Computed values

Task: estimate the r2SCAN result for Ga2BN2P [#44] (under uniaxial strain of +2% in the [001] direction, other dimensions fixed).
Answer: average nearest-neighbor distance ⟨d_NN⟩ 1.800 Å, min. P–1NN distance 2.002 Å and maximum distance from P to its first-shell neighbors 2.002 Å

Task: estimate the rVV10 result for Sn2Pb2S2TeSe [#6] (-1.2% axial strain in the [100] direction).
Answer: lowest zone-center optical phonon frequency (negative if imaginary) 20.97 cm^-1

Q: What does HISS+SOC give for Nb5VSn2 [#115]?
A: The theoretical band-gap energy is 0.0 eV.

Q: What does DD-r²SCANH give for Sc3CuO6 [P-1] (+3% biaxial strain in the (010) plane, other dimensions held)?
A: The theoretical direct band gap is 2.377 eV.

Q: What does PBEsol give for TaVCo2Sb2 [P-4m2]?
A: The DOS near E_F (about ±0.2 eV) is 0.841 states/eV per atom, the near-E_F spin polarization is 89.48 % and the maximum site-projected spin moment is 1.725 Bohr magnetons.

Task: estimate the HISS result for RhInO4 [#14].
Answer: atomic volume 11 Å^3/atom

Q: What does HSE06 give for AgHg2GaS4 [#121] (under biaxial strain of -1% in the (001) plane)?
A: The lattice parameter along the a axis is 5.793 Å, the c is 11.30 Å, the density is 6.192 g/cm³, the average nearest-neighbor distance ⟨d_NN⟩ is 2.393 Å, the min. Hg–1NN distance is 2.555 Å and the maximum distance from Hg to its first-shell neighbors is 2.555 Å.

Task: estimate the WC result for ZrTi5C6 [P4/mmm] (remark: doubtful: it includes the strain energy of another functional's geometry).
Answer: formation enthalpy -0.9 eV atom⁻¹

Q: What does PBEsol give for Rb2SnMg2Te4 [#12]?
A: The isotropic aggregate V_S is 1.629 km/s and the θ_D from the mean sound velocity is 164.6 K.

Q: What does r2SCAN give for Sr2CuAl [R3m]?
A: The bulk resistivity at room temperature is 44 μΩ-cm.

Q: What does MACE-MPA-0 (machine-learned potential) give for Co2Pt8ZnCd [#139] (15 GPa)?
A: The atomic volume is 14 Å^3/atom.

Q: What does optPBE-vdW give for PbSiO3 [#221]?
A: The theoretical direct band gap is 3.310 eV.

Q: What does optB88-vdW give for Ti2TaSn [#63]?
A: The formation enthalpy is -0.3 eV atom⁻¹.

Task: estimate the SOGGA result for YInSe2 [R-3m].
Answer: formation enthalpy -1.2 eV atom⁻¹

Task: estimate the PBEsol result for NbW5V2 [#139].
Answer: atomic volume 15 Å^3/atom

Task: estimate the HSE06+D3(BJ) result for Al3InO4Cl4 [#42].
Answer: G_VRH 33.33 GPa, VRH-averaged elastic modulus E 82.19 GPa, highest Γ-point phonon frequency of the simulation cell 817.6 cm^-1, mixing energy relative to InOCl and AlOCl in the Pmmn structure 38.61 meV/atom and Poisson's ratio (Voigt–Reuss–Hill average) 0.233